Crystal, System, Functional, Remark, log10 of the rate constant in s⁻¹ from the adsorbed state at 400 °C, log10 of the rate constant in s⁻¹ from the adsorbed state at 600 °C, log10 of the rate constant in s⁻¹ from the adsorbed state at 800 °C
"unpassivated, adsorbate-free Si(001) surface, 2×1", "reaction H2O(g) → OH* + H* (dissociative adsorption) at neighbouring atoms of two dimers in one row (bare Ge and bare Ge), 2.36 nm² slab cell", transition-state theory on RPBE//r²SCAN+rVV10, "r2SCAN+rVV10 missed its lab check on barriers; a state with two lone dangling bonds may have a lower, spin-polarized form; the adsorbed state is at another site", 5.5, 7.1, 8.1